Simulation summary

Li2SrSe2 [P-3m1] was studied in PET-OMat-S (machine-learned potential), where its formation energy per atom equals -1.58 eV per atom.